{"compound": "clean (110) facet of W", "system": "reaction [C8H18O3P]H* + MoCl5 → [C8H18O3P]MoCl4* + HCl at a full inhibitor layer of octylphosphonic acid (bound by OctPO3H2 → PC8H18O3* + ½ H2; 5.4 per nm²), 1.48 nm² cell, gas at 10 Pa", "method": "transition-state theory on rev-vdW-DF2//r2SCAN+rVV10", "remark": "not checked against measurements; each molecule is taken to wait as the bound ion; from a constrained structure, not a true saddle; the adsorbed precursor is ionized, so this holds only at about one per cell; the final products' energy is unknown; with estimated vibrations", "log10 of the net rate per site in s⁻¹, ignoring competing reactions (250 °C)": -24.1, "log10 of the net rate per site in s⁻¹, ignoring competing reactions (400 °C)": -18.9, "log10 of the net rate per site in s⁻¹, ignoring competing reactions (550 °C)": -15.7}
{"compound": "amorphous HfO2 with 6.7×10¹⁴ OH/cm²", "system": "reaction O-[C3H9Si]* + InMe3 → O-InMe2* + [C3H9Si]Me (InMe3 = trimethylindium) at a full inhibitor layer of (dimethylamino)trimethylsilane (bound by SiMe3(NMe2) + H* → SiC3H9* + C2H7N; 2.5 per nm²), 1.19 nm² cell, gas at 10 Pa", "method": "transition-state theory on ωB97M-V//r2SCAN+rVV10", "remark": "not checked against measurements; from a constrained structure, not a true saddle; one patch of a glass that a learned potential made; with estimated vibrations", "log10 of the net rate per site in s⁻¹, ignoring competing reactions (150 °C)": -14.3, "log10 of the net rate per site in s⁻¹, ignoring competing reactions (250 °C)": -12.3, "log10 of the net rate per site in s⁻¹, ignoring competing reactions (350 °C)": -10.9}
{"compound": "amorphous Si3N4 with 4.3 NH2 and 4.3 NH per 100 Å² of surface", "system": "reaction N-H* + Ru(EtCp)2 → N-Ru(EtCp)* + EtCpH (Ru(EtCp)2 = bis(ethylcyclopentadienyl)ruthenium) at a full inhibitor layer of (3-aminopropyl)triethoxysilane (bound by APTES → SiC9H22NO3* + H*; 1.7 per nm²), 1.16 nm² cell, gas at 10 Pa", "method": "transition-state theory on ωB97M-V//r2SCAN+rVV10", "remark": "not checked against measurements; an unconfirmed saddle; its edge-sharing tetrahedra may be unusually reactive; one patch of a glass that a learned potential made; the reference layer relaxed to a lower form; the separated products may be too high; the slab has a lower form; with estimated vibrations", "log10 of the net rate per site in s⁻¹, ignoring competing reactions (150 °C)": -28.0, "log10 of the net rate per site in s⁻¹, ignoring competing reactions (250 °C)": -23.0, "log10 of the net rate per site in s⁻¹, ignoring competing reactions (350 °C)": -19.5}
{"compound": "TiN (100), bare", "system": "reaction Y(MeCp)3 → Y(MeCp)2* + MeCp* (Y(MeCp)3 = tris(methylcyclopentadienyl)yttrium) at a full inhibitor layer of aniline (bound by aniline → C6H6N* + ½ H2; 4.5 per nm²), 1.78 nm² cell, gas at 10 Pa", "method": "transition-state theory on r2SCAN+rVV10", "remark": "not checked against measurements; a surface atom is drawn up, over an unknown barrier; from a constrained structure, not a true saddle; its electronic state is in doubt; the final products' energy is unknown; with estimated vibrations", "log10 of the net rate per site in s⁻¹, ignoring competing reactions (150 °C)": -57.5, "log10 of the net rate per site in s⁻¹, ignoring competing reactions (250 °C)": -47.0, "log10 of the net rate per site in s⁻¹, ignoring competing reactions (350 °C)": -39.8}
{"compound": "amorphous SiO2 with 4.1×10¹⁴ OH/cm²", "system": "reaction O-H* + Ir(MeCp)(chd) → O-Ir(MeCp)(chd·H)* (Ir(MeCp)(chd) = (1,3-cyclohexadiene)(methylcyclopentadienyl)iridium), 1.45 nm² cell", "method": "rev-vdW-DF2//r2SCAN+rVV10", "remark": "r2SCAN+rVV10 missed its lab check on barriers; one patch of a glass that a learned potential made; the saddle may be that of another motion; the slab has a lower form", "activation barrier (from the adsorbed state) [eV]": 0.86, "transition-state energy (relative to the separated reactants) [eV]": -0.15}
{"compound": "clean (111) facet of Cu", "system": "reaction [C2H3O2]* + HfI4 → I* + [C2H3O2]HfI3* at a full inhibitor layer of acetic acid (bound by AcOH → C2H3O2* + ½ H2; 6.7 per nm²), 1.48 nm² cell", "method": "optB88-vdW//r2SCAN+rVV10", "remark": "not checked against measurements; the top may be a constrained point on the way into the layer", "transition-state energy (relative to the separated reactants) [eV]": -0.39}
{"compound": "a-MoO3:OH (4.1 nm⁻², Mo native-oxide model) after MoF6 chemisorption, O-H* + MoF6 → O-MoF5* + HF", "system": "reaction MoF5* + H2 → MoHF4* + HF, 1.46 nm² cell, gas at 10 Pa", "method": "transition-state theory on HSE06-D3(BJ)//r2SCAN+rVV10", "remark": "not checked against measurements; from a constrained structure, not a true saddle; one patch of a glass that a learned potential made; the precursor's own reaction is doubtful; with estimated vibrations", "log10 of the net rate per site in s⁻¹, ignoring competing reactions (150 °C)": -14.1, "log10 of the net rate per site in s⁻¹, ignoring competing reactions (250 °C)": -10.7, "log10 of the net rate per site in s⁻¹, ignoring competing reactions (350 °C)": -8.3, "log10 of the net rate per site in s⁻¹, ignoring competing reactions (450 °C)": -6.6}
{"compound": "clean (0001) facet of Ru", "system": "(1-ethyl-1,4-cyclohexadiene)(ethylbenzene)ruthenium adsorbed on a full inhibitor layer of (dimethylamino)trimethylsilane (bound by SiMe3(NMe2) → SiC5H14N* + ½ H2; 1.9 per nm²), 1.57 nm² cell, gas at 10 Pa", "method": "transition-state theory on optB88-vdW//r2SCAN+rVV10", "remark": "not checked against measurements; with estimated vibrations", "log10 of the equilibrium fractional coverage by the intact molecule, ignoring reactions (250 °C)": -6.9}
{"compound": "Si0.5Ge0.5(100), with OH on each dimer's Si and H on its Ge, on alternate sides of the row", "system": "reaction Ru(tmm)(CO)3 → Ru(tmm)(CO)2* + CO (Ru(tmm)(CO)3 = tricarbonyl(trimethylenemethane)ruthenium), 1.22 nm² cell, gas at 10 Pa", "method": "transition-state theory on r2SCAN+rVV10", "remark": "this method missed its lab check on sticking probabilities; one random arrangement of the alloy; with estimated vibrations", "log10 of the prefactor of the reaction from the adsorbed state in s⁻¹ (250 °C)": 12.0, "log10 of the rate constant of the reaction from the adsorbed state in s⁻¹ (250 °C)": -3.8}
{"compound": "clean (111) facet of Pt", "system": "reaction C6H9* + H2 → hexyne + H* at a full inhibitor layer of 3-hexyne (bound by hexyne → C6H9* + ½ H2; 3.0 per nm²), 1.67 nm² cell, gas at 10 Pa", "method": "transition-state theory on r2SCAN+rVV10", "remark": "this method missed its lab check on layers' densities and losses", "log10 of the rate constant of desorption of the gaseous product in s⁻¹ (250 °C)": -2.3, "log10 of the reaction probability per collision (250 °C)": -10.7}
{"compound": "amorphous TiO2 with 4.1×10¹⁴ OH/cm²", "system": "Mo(C6H6)2 adsorbed, 1.46 nm² cell", "method": "transition-state theory on HSE06-D3(BJ)//r2SCAN+rVV10", "remark": "not checked against measurements; a structure isn't fully relaxed; an electron probably moves on adsorption; one patch of a glass that a learned potential made; the adsorbed molecule is an ion", "Arrhenius activation energy of molecular desorption (250 °C) [eV]": 1.13, "log10 of the rate constant of molecular desorption in s⁻¹ (150 °C)": 3.0, "log10 of the rate constant of molecular desorption in s⁻¹ (250 °C)": 5.6, "log10 of the rate constant of molecular desorption in s⁻¹ (350 °C)": 7.4, "log10 of the rate constant of molecular desorption in s⁻¹ (450 °C)": 8.6}
{"compound": "amorphous Al2O3 with 7.2 F per nm²", "system": "reaction Hf(NEtMe)4 → Hf(NEtMe)3* + NEtMe* (Hf(NEtMe)4 = tetrakis(ethylmethylamido)hafnium), 2.22 nm² cell, gas at 10 Pa", "method": "transition-state theory on HSE06-D3(BJ)//r2SCAN+rVV10", "remark": "r2SCAN+rVV10 missed its lab check on sticking probabilities; one patch of a glass that a learned potential made; the slab has a lower form", "log10 of the reverse rate constant in s⁻¹ (250 °C)": -8.0, "log10 of the reaction probability per collision (250 °C)": 0.0}
{"compound": "disordered RuO2 layer on Ru(0001), with 3.8 OH per nm² (a model of ruthenium's native oxide)", "system": "reaction Ru(EtCp)2 → C14H17Ru* + H* (by C-H scission; Ru(EtCp)2 = bis(ethylcyclopentadienyl)ruthenium) at a full inhibitor layer of butanethiol (bound by BuSH + OH* → C4H9S* + H2O; 3.8 per nm²), less one molecule per cell,, 1.57 nm² cell", "method": "r2SCAN+rVV10", "remark": "an unconfirmed saddle; its electronic state is in doubt; one patch of a glass that a learned potential made; the reference layer relaxed to a lower form", "reacting H-O distance at the transition state [Å]": 1.14, "reacting C-H distance at the transition state [Å]": 1.53, "reacting C-Ru distance at the transition state [Å]": 2.48}
{"compound": "bare Co(0001)", "system": "reaction CoCp(CO)2 → Co(C5H5)(CO)* + CO* (CoCp(CO)2 = dicarbonyl(cyclopentadienyl)cobalt) at a full inhibitor layer of acetylacetone (enol) (bound by Hacac → C5H7O2* + ½ H2; 2.7 per nm²), 1.47 nm² cell, gas at 10 Pa", "method": "transition-state theory on optB88-vdW//r2SCAN+rVV10", "remark": "not checked against measurements; from a constrained structure, not a true saddle; the inhibitors move aside, over an unknown barrier; the top may be a constrained point on the way into the layer; with estimated vibrations", "Arrhenius activation energy of the reaction from the adsorbed state (250 °C) [eV]": 1.37, "log10 of the rate constant of the reaction from the adsorbed state in s⁻¹ (250 °C)": -1.6, "log10 of the reverse rate constant in s⁻¹ (250 °C)": -10.2, "log10 of the reaction probability per collision (250 °C)": -13.6}
{"compound": "OH-terminated wz-CoO(0001), 5.7 bridge-bonded OH per nm², a model for cobalt's native oxide", "system": "reaction [C4H9S]* + MoCl5 → Cl* + [C4H9S]MoCl4 at a full inhibitor layer of butanethiol (bound by BuSH + OH* → C4H9S* + H2O; 5.7 per nm²), 1.40 nm² cell, gas at 10 Pa", "method": "transition-state theory on r2SCAN+rVV10", "remark": "not checked against measurements; from a constrained structure, not a true saddle; its electronic state is in doubt; the top may be a constrained point on the way into the layer; with estimated vibrations", "log10 of the rate constant of the reaction from the adsorbed state in s⁻¹ (400 °C)": -4.6, "log10 of the reaction probability per collision (400 °C)": -16.6}